{"formula": "half-Heusler RuZrSb", "xc": "linear response in PBEsol", "electron-phonon mass enhancement parameter λ": 0.77}
{"formula": "TiPbO3", "sg": "Amm2, no. 38", "xc": "r2SCAN", "heat of formation [eV/atom]": -2.5, "lab value": "TiPbO3 (macedonite, P4mm): formation enthalpy = -1198.7 kJ/mol (298.15 K)"}
{"formula": "SnCsF5", "sg": "C2/m, no. 12", "xc": "r2SCAN", "volume per atom [Å³ per atom]": 18}
{"formula": "GaSr2SiC6", "sg": "P-6m2, no. 187", "xc": "PBEsol", "crystallographic density D_x [g/cm^3]": 3.85, "total density of states (TDOS) at E_F [per eV per atom]": 0.25}
{"formula": "CaMoTeO6", "sg": "P-421m", "case": "compare: mixture", "xc": "LDA", "V_0 (LDA) [Å³ per atom]": 13.35, "LDA formation energy [eV/atom]": -2.277}
{"formula": "PbSrO2", "sg": "P21/m, no. 11", "xc": "r2SCAN+rVV10", "lowest zone-center optical phonon frequency [cm-1]": 50, "frequency of the highest optical mode at the Γ point (LO–TO splitting included) [cm-1]": 601, "smallest principal static dielectric constant": 8.70}
{"formula": "ordered Na0.5Li0.5TaN2", "sg": "R-3m, no. 166", "xc": "DD-r2SCANH with spin-orbit coupling", "DD-r2SCANH minimum direct gap minus fundamental gap [eV]": 0.66}
{"formula": "Pd2HfLi", "sg": "Fm-3m, no. 225", "xc": "r2SCAN, from the optical spectrum", "free-carrier plasma energy [eV]": 6.67}
{"formula": "OsYNaH6", "sg": "F-43m, no. 216", "xc": "r2SCAN, static, by perturbation theory", "powder-averaged static SHG coefficient [pm/V]": 18.45, "maximum static SHG coefficient for parallel polarizations [pm/V]": 25.21}
{"formula": "SbPSe3", "sg": "P21/m, no. 11", "xc": "r2SCAN", "volume per atom [Å³ per atom]": 27}
{"formula": "PtPdMgLu", "sg": "F-43m, no. 216", "xc": "r2SCAN, for the best-conducting or the mean polarisation", "lowest plasmon energy for the electric field along the most conductive direction or averaged over directions [eV]": 12.31}
{"formula": "ScI3", "sg": "R-3, no. 148", "xc": "vdW-DF-cx", "net magnetic moment μ [Bohr magnetons per atom]": 0.0}
{"formula": "Cd2CaP2", "sg": "P-3m1, no. 164", "xc": "DD-r2SCANH with spin-orbit coupling", "DD-r2SCANH minimum direct gap minus fundamental gap [eV]": 0.00}
{"formula": "TaRbB2O6", "sg": "Pmn21, no. 31", "xc": "r2SCAN", "ε_∞": 3.09, "lowest optical phonon frequency [cm-1]": -9, "frequency of the highest optical mode at the Γ point (LO–TO splitting included) [cm-1]": 1539, "highest principal index of refraction": 1.77, "largest principal value of Z*(Ta) [e]": 8.28}
{"formula": "SrPF7", "sg": "P-1, no. 2", "xc": "r2SCAN", "net magnetic moment μ [Bohr magnetons per atom]": 0.0}
{"formula": "Ca2CuSi3", "sg": "Imm2", "xc": "r2SCAN", "heat of formation [eV/atom]": -0.5}
{"formula": "AsTeI", "sg": "P3m1, no. 156", "xc": "r2SCAN+rVV10", "electron effective mass m* [mₑ]": 0.54}
{"formula": "CuLiO", "sg": "I4/mmm, no. 139", "xc": "an independent-particle absorption spectrum (r2SCAN, shifted to HSE06's gap)", "ion-clamped dielectric constant within the independent-particle approximation (IPA)": 4.88, "long-wavelength birefringence in the independent-particle approximation": 0.075, "independent-particle refractive index in the long-wavelength limit": 2.21, "computed absorption onset relative to the band gap [eV]": 0.67}
{"formula": "ordered Ba0.5Sr0.5Hf0.5Zr0.5O3", "sg": "F-43m, no. 216", "xc": "HSE06", "computed band gap [eV]": 5.0}
{"formula": "CsKAu2S2", "sg": "Amm2", "xc": "r2SCAN+rVV10", "crystallographic density D_x [g/cm^3]": 5.87, "decomposition energy (negative if stable) [meV/atom]": 20, "cohesive energy (E_coh) [eV/atom]": 3.43}
{"formula": "Zr6Sb2Se", "sg": "P-62m, no. 189", "xc": "r2SCAN", "heat of formation [eV/atom]": -0.8}
{"formula": "RbMnAs", "sg": "P4/nmm", "xc": "r2SCAN+rVV10", "computed band gap [eV]": 1.2}
{"formula": "Sn2CeLi4", "sg": "R-3m, no. 166", "xc": "r2SCAN+rVV10", "net magnetic moment μ [Bohr magnetons per atom]": 0.0}
{"formula": "LuKF4", "sg": "Cmcm, no. 63", "xc": "r2SCAN", "ε_∞": 1.95}